{"compound": "(110)-oriented molybdenum with 4.8 × 10¹⁴ sulfur atoms/cm² added to its bare surface", "system": "recoil ejection of MoS from the surface, kick along the outward normal to the group MoS as a whole with ligands that it shared with its neighbours, which has 10 Mo-Mo, 1 Mo-S and 2 S-Mo bonds to the surface and whose Mo lies 1.74 Å below the highest atom, 0.84 nm² cell at 0 K", "method": "r2SCAN", "remark": "this method missed its lab check on differences between elements' cohesive energies", "energy to remove a neutral MoS fragment to infinity without any relaxation [eV]": 10.19}
{"compound": "reaction of Ti(N(CH3)2)4 with SiH(CH3)3 in the gas phase to give TiH(N(CH3)2)3 and Si(CH3)3(N(CH3)2)", "method": "transition-state theory with Eckart tunneling on PW6B95-D3(BJ)//ωB97X-D3(BJ)", "remark": "not checked against measurements; a lower saddle may exist", "base-10 logarithm of the limiting high-pressure rate constant k∞ in cm³ molecule⁻¹ s⁻¹ at 100 °C": -26.3, "base-10 logarithm of the limiting high-pressure rate constant k∞ in cm³ molecule⁻¹ s⁻¹ at 200 °C": -24.3, "base-10 logarithm of the limiting high-pressure rate constant k∞ in cm³ molecule⁻¹ s⁻¹ at 300 °C": -22.9, "base-10 logarithm of the limiting high-pressure rate constant k∞ in cm³ molecule⁻¹ s⁻¹ at 400 °C": -21.9}
{"compound": "N out-diffusion at the Si/Ti-terminated C54-TiSi2(131) surface", "system": "axes a < b < c, the most weakly bound atom of an adsorbed layer of 5.4 N atoms/nm² (4 per cell), with the others left on the surface, from its most stable site 2.15 to 4.3 Å deep to that up to 2.15 Å deep", "method": "BEEF-vdW + harmonic transition-state theory on rescaled rev-vdW-DF2 geometries and vibrations", "remark": "not checked against measurements", "log₁₀ rate constant (s⁻¹) at 200 °C": -0.5, "log₁₀ rate constant (s⁻¹) at 300 °C": 1.9, "log₁₀ rate constant (s⁻¹) at 400 °C": 3.6}
{"compound": "cubic Rh", "space_group": "No. 225", "system": "(5 3 -1) free surface, unreconstructed, vicinal to (110)", "method": "RPBE on rescaled PBEsol geometries", "remark": "not checked against measurements", "surface energy per unit area [J/m²]": 2.24}
{"compound": "Zn_5 on Ru(0001)-(2×2)-O (0.25 ML, hcp sites)", "method": "r²SCAN+rVV10", "remark": "the slab's magnetism may be an artefact; this method missed its lab check; reactions weren't searched for, so a lower one may exist", "energy of the surface-bond-breaking configuration relative to the lowest-energy intact configuration [eV]": -0.74}
{"compound": "CH3NC(CH3)N* dissociation into CH3CNCH3* + N* on ScSi(010) (Sc/Si termination, c < a < b setting)", "method": "harmonic transition-state theory on r²SCAN+rVV10//rev-vdW-DF2", "remark": "the same calculation in rev-vdW-DF2 missed its lab check on barriers", "300 °C reverse rate constant per site at unit coverages, log10(k/s⁻¹)": 7.8}
{"compound": "C-substituted cubic BN (F-43m) ([C] = 1.3×10²¹ cm⁻³, 1.56% of B sites)", "system": "periodic array of neutral dopants, at the undoped r2SCAN lattice, site symmetry 3m, no spin-orbit coupling", "method": "r2SCAN", "remark": "not checked against measurements", "impurity scattering potential for electrons (rms matrix element times cell volume) at q = 1.74 Å⁻¹ and 0.00 eV from the conduction band edge [eV Å³]": 64}
{"compound": "initially bare (100) surface of ZrN after N→O exchange of 9.5 per nm²", "system": "removal of one surface atom as Zr(g), 0.84 nm² cell", "method": "RPBE//r²SCAN+rVV10", "remark": "not checked against measurements; an upper bound", "E_rem, lowest value among the sites found, any ligands sourced from the surface [eV]": 6.20}
{"compound": "wurtzite GaN", "space_group": "No. 186", "system": "indium–calcium defect pair (In_Ga–Ca_Ga), charge +1, spin 1, about Cs symmetry, nucleus: Ga with 4 N at 1.92 to 1.96 Å, 1.96 Å from the atom with the most spin, mean of 2 alike", "method": "r²SCAN on HSE06 geometries", "⁶⁹Ga nuclear quadrupole coupling eQV_zz/h [MHz]": 16.7, "atomic spin population (Voronoi partitioning) [electrons]": -0.007}
{"compound": "hydroxylated α-cristobalite SiO2(101) (single silanols, 4.9 OH/nm²)", "system": "Al atom (in a molecule with no bond to the surface; bonded to 3 H and N) of intact adsorbed AlH3(NMe3), coverage 0.61 per nm²", "method": "r²SCAN ΔSCF on r²SCAN+rVV10 geometries", "remark": "not checked against measurements", "core-level Al 2p3/2 binding-energy shift (relative to Al bonded to 3 H and N in gaseous AlH3(NMe3)) [eV]": 0.84, "initial-state part of the Al 2p3/2 shift (relative to Al bonded to 3 H and N in gaseous AlH3(NMe3)) [eV]": 1.56, "final-state (screening) part of the Al 2p3/2 shift (relative to Al bonded to 3 H and N in gaseous AlH3(NMe3)) [eV]": -0.72}
{"compound": "clean Ta(110) surface", "system": "Si atom (in C4H12NSi; bonded to N and 2 C, and to 3 Ta of the surface) of reacted SiMe2(NMe2)2 (split into C4H12NSi (on Ta), C2H5N (on Ta) and H (on Ta)), coverage 0.81 per nm²", "method": "PBEsol ΔSCF on r²SCAN+rVV10 geometries", "remark": "its lab check passed, but had no case like this; other products may be lower", "Si 2p3/2 BE (vs. EF, one-point calibration to experiment) [eV]": 100.25}
{"compound": "tetragonal RuO2", "space_group": "No. 136", "system": "cleavage fracture on (100) planes, rutile-type structure, cut between atomic planes 0.50 Å apart, with O outermost on both sides", "method": "RPBE on rescaled r²SCAN geometries", "remark": "not checked against measurements; alternating moments, which are left out, would lower it", "rigid W_sep (both faces together, unrelaxed) [J/m²]": 2.95, "maximum traction under rigid separation (estimated at the r2SCAN peak-traction opening) [GPa]": 28.0}
{"compound": "Mg at the coincidence interface of Ru(0001) with Ti-terminated TiN(111)", "system": "substituting on the most open Ru site, one solute atom per 1.01 nm², matched at 16:13 surface cells, rotated by 13.9°, TiN strained by 0.3% and 0.3%", "method": "r2SCAN", "remark": "not checked against measurements; an idealized interface, with no sites tried inside the TiN", "energy change on moving the solute from a substitutional site in bulk Ru to the segregation site [eV]": -0.23}
{"compound": "orthorhombic (Pca2_1) ZrO2(001) ferroelectric capacitor with W(110) electrodes at zero bias", "system": "8 cation planes thick, bcc W strained to fit the film, abrupt single-domain model, polarization counted from cubic fluorite, with 1/2 N added for each outermost cation at its top interface, polarized toward the top interface", "method": "r²SCAN+rVV10", "remark": "not checked against measurements", "out-of-plane electric field in the film (negative when opposite to the polarization) [MV/cm]": -0.4}
{"compound": "amorphous Ga-Zn oxide (Ga:Zn = 1:1)", "system": "O atom (neighbours Zn at 1.82 Å (which has 3 O), Zn at 1.86 Å (4 O), Zn at 1.97 Å (4 O); 3.28 Å from the defect) at an O vacancy (charge 0; the missing O was bonded to 2 Ga and 2 Zn; nearest metals Ga at 1.4 Å, Ga at 1.6 Å, Zn at 2.3 Å, Zn at 2.8 Å and Zn at 2.9 Å), 1 eV broadening, energy scale calibrated to ZnO's measured peak", "method": "r²SCAN with half a core hole", "remark": "such values missed their lab check; a learned potential made the glass", "O K-edge absorption onset at a cross section of 0.25 Mb [eV]": 531.06, "spectral centroid Ec of the oxygen K-edge absorption in the range 528 to 548 eV [eV]": 538.95, "O K-edge XAS peak position (1st of 3 peaks) [eV]": 537.9, "O K-edge XAS peak position (peak 2 of 3) [eV]": 542.3, "energy of the 3rd of 3 peaks in the O K-edge XAS spectrum [eV]": 544.8}
{"compound": "HF-induced splitting of Ge(OH)3-OGe(OH)3 (GeO2 model cluster) at its Ge–O bond under aqueous conditions", "system": "4 further explicit waters, etchant at 1 mol/L, associative path", "method": "ωB97M-V/C-PCM//B3LYP-D4", "remark": "this method missed its lab check; the change with temperature is unreliable", "log10 of the reaction rate per bond in 1/s from the Eyring equation at 80 °C with 1 M etchant": 3.5}
{"compound": "surface-hydroxylated m-HfO2(001) (7.6 OH_br/nm²)", "system": "surface O atom (bonded to 2 Hf, and to Al of the adsorbate; 0.6 Å below the adsorbate-free surface's top heavy atom) beside the adsorbed product of the step O-H* + AlMe2Cl → O-AlMeCl* + CH4, coverage 0.95 per nm²", "method": "HSE06 ΔSCF on r²SCAN+rVV10 geometries", "remark": "its lab check passed, but had no case like this; the product may have lower forms", "binding energy Eb of the oxygen 1s level with respect to the vacuum level of the surface without adsorbates (calibrated to one measured line) [eV]": 535.25, "XPS chemical shift of O 1s from the substrate component [eV]": -0.06}
{"compound": "SiH2CH3 on the Co-precovered (20.5 atoms nm⁻²), Co/Si-terminated CoSi(100) surface", "system": "1.17 nm² cell", "method": "optB88-vdW//rev-vdW-DF2", "remark": "the same calculation in rev-vdW-DF2 missed its lab check on clean surfaces; an adsorbed state may be short-lived", "energy of formation from CH4(g), SiH4(g) and H2(g) [eV]": -1.82, "ΔE_ads relative to the clean surface (positive = weaker adsorption) [eV]": -0.96}
{"compound": "gaseous Co(CF3)(CO)3", "system": "name: tricarbonyl(trifluoromethyl)cobalt", "method": "r²SCAN-D4//ωB97X-D3(BJ)", "remark": "not checked against measurements; the double hybrid and the other functionals disagree; a ground state's spin is unsure", "vertical ionization energy [eV]": 8.58, "EA (adiabatic) [eV]": 2.55}
{"compound": "bare (010) β-Ga2O3", "system": "surface Ga atom (bonded to 3 O, and to F of the adsorbate; 0.2 Å below the adsorbate-free surface's top heavy atom; one of 2 alike) beside reacted MoF6 (split into F4Mo (on Ga and O) and 2 × F (on Ga)), coverage 0.73 per nm²", "method": "r²SCAN on r²SCAN+rVV10 geometries", "remark": "the surface is metastable, as it has a lower form; other products may be lower", "ground-state q_Bader(Ga) [e]": 1.92, "net Bader charge of the core-ionized gallium atom, core-hole charge included [e]": 2.32, "CLS_max − CLS_min for Ga 2p3/2 over like atoms (initial state) [eV]": 0.14}
{"compound": "α-Al2O3", "space_group": "R-3c", "system": "C on Al's site next to Ga on Al's site, charge +3, spin 1, about C1 symmetry, nucleus: O with 4 Al at 1.87 to 2.07 Å, 2.44 Å from the atom with the most spin", "method": "r²SCAN on HSE06 geometries", "atomic spin population (Voronoi partitioning) [electrons]": 0.184}
{"compound": "Cl loss from SiClF* to give SiF* and Cl* on the Si-terminated (210) facet of HfSi (axis convention b < c < a)", "method": "r²SCAN+rVV10//rev-vdW-DF2", "remark": "the same calculation in rev-vdW-DF2 missed its lab check", "activation energy from the adsorbed reactant [eV]": 0.21}
{"compound": "O3 on fluorinated tetragonal (anatase) TiO2(001) with terminal F at 4.7 nm⁻²", "system": "coverage 0.78 per nm², intact", "method": "r²SCAN+rVV10", "remark": "not checked against measurements; the real surface's reconstruction is left out", "adsorption energy, defined as E(adsorbate/surface) − E(surface) − E(free adsorbate) [eV]": -0.48}
{"compound": "cubic Al2Pt", "space_group": "No. 225", "system": "bound S–vacancy pair, with the vacancy on the Pt site,, S next to 8 Al, including the vacancy's formation, S taken from S2 gas, removed Pt referred to the pure element", "method": "RPBE on rescaled r²SCAN geometries", "remark": "not checked against measurements", "E_sol (no ZPE) [eV]": 0.90, "energy of dissolution (r2SCAN ZPVE included) [eV]": 0.90}